Simulation summary

Within r2SCAN+rVV10 on rev-vdW-DF2 geometries, an ordered monolayer of the sulfonic acid C4H10O3S (R-SO3H → RSO3* + ½ H2, R = butyl) on clean Ni(111) (3.85 × 10¹⁴ molecules/cm², 1 per cell) (remark: not checked against measurements) is found to have a SAM formation energy per molecule vs the unfunctionalized surface and gas-phase precursor (negative if exothermic) of -1.72 eV and a bare-substrate work function of 5.03 eV.
An ordered monolayer of the phosphonic acid C4H11O3P (R-PO(OH)2 → RPO3H* + ½ H2, R = butyl) on adsorbate-free RuAl(110) (3.99 × 10¹⁴ molecules/cm², 1 per cell) was studied in BEEF-vdW on rev-vdW-DF2 geometries (remark: not checked against measurements; r2SCAN+rVV10's magnetism here may be an artefact), where its SAM formation energy per molecule vs the unfunctionalized surface and gas-phase precursor (negative if exothermic) equals -1.70 eV and its bare-substrate work function equals 4.90 eV.
Within BEEF-vdW on rev-vdW-DF2 geometries, an ordered monolayer of the carboxylic acid C7H6O2 (R-COOH → RCOO* + ½ H2, R = phenyl) on clean Pt(111) (5 × 10¹⁴ molecules/cm², 2 per cell) (remark: not checked against measurements) is found to have a SAM formation energy per molecule vs the unfunctionalized surface and gas-phase precursor (negative if exothermic) of -0.14 eV and a bare-substrate work function of 5.92 eV.
Within rev-vdW-DF2, an ordered monolayer of the phosphonic acid C10H6F17O3P (R-PO(OH)2 → RPO3H* + H*, R = 1H,1H,2H,2H-perfluorodecyl, H* on a surface anion) on bare wurtzite ZnO(10-10) (2.98 molecules per nm², 1 per cell) (remark: not checked against measurements) is found to have a SAM formation energy per molecule vs the unfunctionalized surface and gas-phase precursor (negative if exothermic) of -3.97 eV and a ΔE$_{rxn}$ per unit area (vs uncoated surface + gas, negative if exothermic) of -11.8 eV/nm².
Within BEEF-vdW on rev-vdW-DF2 geometries, an ordered monolayer of the phosphonic acid C6H6F9O3P (R-PO(OH)2 → RPO3H* + ½ H2, R = 1H,1H,2H,2H-perfluorohexyl) on clean Ag(111) (2.32 × 10¹⁴ molecules/cm², 1 per cell) (remark: not checked against measurements) is found to have a SAM formation energy per molecule vs the unfunctionalized surface and gas-phase precursor (negative if exothermic) of -1.19 eV and a bare-substrate work function of 4.65 eV.
Within r2SCAN+rVV10 on rev-vdW-DF2 geometries, an ordered monolayer of the amine C4H11N (R-NH2 → RNH2*, R = butyl) on adsorbate-free TiN(100) (3.74 × 10¹⁴ molecules/cm², 1 per cell) (remark: not checked against measurements) is found to have a SAM formation energy per molecule vs the unfunctionalized surface and gas-phase precursor (negative if exothermic) of -1.23 eV and a bare-substrate work function of 2.79 eV.
An ordered monolayer of the phosphonic acid C8H19O3P (R-PO(OH)2 → RPO3H* + H*, R = octyl, H* on a surface anion) on bare rutile SnO$_{2}$(110) (3.11 × 10¹⁴ molecules/cm², 2 per cell) was studied in rev-vdW-DF2 (remark: not checked against measurements; sensitive to the slab's thickness; a proton has passed between the heads, so the equation gives their average form), where its SAM formation energy per molecule vs the unfunctionalized surface and gas-phase precursor (negative if exothermic) equals -3.83 eV and its ΔE$_{rxn}$ per unit area (vs uncoated surface + gas, negative if exothermic) equals -11.9 eV/nm².
An ordered monolayer of the carboxylic acid C7H6O2 (R-COOH → RCOO* + ½ H2, R = phenyl) on adsorbate-free θ-phase TaN(0001) with Ta as the top layer (3.36 × 10¹⁴ molecules/cm², 1 per cell) was studied in optB88-vdW on rev-vdW-DF2 geometries (remark: not checked against measurements; the uncoated surface has a lower, rebuilt form; a carboxylate has bent over, and binds through its carbon too), where its SAM formation energy per molecule vs the unfunctionalized surface and gas-phase precursor (negative if exothermic) equals -3.73 eV.
An ordered monolayer of the amine C10H6F17N (R-NH2 → RNH2*, R = 1H,1H,2H,2H-perfluorodecyl) on clean Al(111) (2.42 × 10¹⁴ molecules/cm², 1 per cell) was studied in rev-vdW-DF2 (remark: not checked against measurements; a thicker slab binds a little more weakly), where its SAM formation energy per molecule vs the unfunctionalized surface and gas-phase precursor (negative if exothermic) equals -1.44 eV and its ΔE$_{rxn}$ per unit area (vs uncoated surface + gas, negative if exothermic) equals -3.5 eV/nm².
An ordered monolayer of the carboxylic acid C7H6O2 (R-COOH → RCOO* + ½ H2, R = phenyl) on clean Cu(110) (4.46 × 10¹⁴ molecules/cm², 2 per cell) was studied in rev-vdW-DF2 (remark: not checked against measurements; a thicker slab binds a little more weakly), where its SAM formation energy per molecule vs the unfunctionalized surface and gas-phase precursor (negative if exothermic) equals -1.48 eV and its ΔE$_{rxn}$ per unit area (vs uncoated surface + gas, negative if exothermic) equals -6.6 eV/nm².
Within rev-vdW-DF2, an ordered monolayer of the alcohol C8H18O (R-OH → RO* + H*, R = octyl, H* on a surface anion) on adsorbate-free MgO(100) (4.55 × 10¹⁴ molecules/cm², 2 per cell) (remark: not checked against measurements; protons moved, so the layer isn't quite the equation's product) is found to have a SAM formation energy per molecule vs the unfunctionalized surface and gas-phase precursor (negative if exothermic) of -1.37 eV and a ΔE$_{rxn}$ per unit area (vs uncoated surface + gas, negative if exothermic) of -6.2 eV/nm².
Within r2SCAN+rVV10 on rev-vdW-DF2 geometries, an ordered monolayer of the amine C6H7N (R-NH2 → RNH2*, R = phenyl) on clean Pd(111) (4.36 × 10¹⁴ molecules/cm², 2 per cell) (remark: not checked against measurements; r2SCAN+rVV10's magnetism here may be an artefact; not every molecule is bonded to the surface) is found to have a SAM formation energy per molecule vs the unfunctionalized surface and gas-phase precursor (negative if exothermic) of -1.25 eV.